DFT results

Calculations on Zr2Sn2S4Se3Te (P3m1) (2 + 2 superlattice) with DFT-LDA yield an average DOS within approximately ±0.4 eV of the Fermi level of 0.200 states/eV per atom.

With DFT-LDA, we obtain for CoSi (Pmmn) an average DOS within approximately ±0.4 eV of the Fermi level of 0.748 states/eV per atom, a spin polarisation in the vicinity of the Fermi level of -1.03 % and a maximum spin magnetic moment on a single atom of 0.236 μB.

Calculations on Mn₂C (I4/mcm) with MS-PBEl (remark: doubtful: the average over energy may be far from the value at the Fermi level itself, and can even change the other way) yield an average DOS within approximately ±0.4 eV of the Fermi level of 0.876 states/eV per atom.

Calculations on TiRh₂ (C2/m) with GGA-PBEsol yield an E_f of -0.69 eV atom⁻¹.

With r²SCAN, we obtain for HfZrCuAgSn₄ (Pm) (2:2 superlattice) a V/N of 20.7 A^3/atom.

Calculations on Zr₆Ga₂CN (C2/m) (1:1 superlattice) with GGA-PBEsol yield an E_f of -0.97 eV atom⁻¹.

Calculations on Hf2As (I4/mmm) with r²SCAN yield an average DOS within approximately ±0.4 eV of the Fermi level of 0.495 states/eV per atom.

Calculations on Hf₃Al (Pmmn) with rMS-RPBEl yield an average DOS within approximately ±0.4 eV of the Fermi level of 0.803 states/eV per atom.

Calculations on MoAsP (Pmc2₁) (1:1 superlattice) with HSE yield a V/N of 15.5 A^3/atom.

With r²SCAN, we obtain for Mg₂SeS (Pca2₁) (2:2 superlattice) a V/N of 24.3 A^3/atom.

Calculations on Ga₂PSb (Cm) with r²SCAN yield an E_f of -0.29 eV atom⁻¹.

With SevenNet-l3i5 (machine-learned potential), we obtain for MoWB₂O₈ (P4̄) (1:1 superlattice) a G_VRH of 10.02 GPa, a Hill-averaged Young's modulus of 25.21 GPa and a Hill-averaged Poisson ratio of 0.258.

Calculations on Mg₂Ag₃Hg (P3̄m1) with HSE (remark: doubtful: it includes the strain energy of another functional's geometry) yield an E_f of -0.18 eV atom⁻¹.

Calculations on CaUSi4 (I-4m2) (1 + 1 superlattice) with PET-OMat-S (machine-learned potential) yield a V/N of 18.9 A^3/atom.

Calculations on TaWCo8Cu2 (P-4m2) (1 + 1 superlattice) with DFT-LDA yield a calculated band gap of 0.00 eV.

With HSE, we obtain for TiCu₅ (Cmmm) a V/N of 12.8 A^3/atom.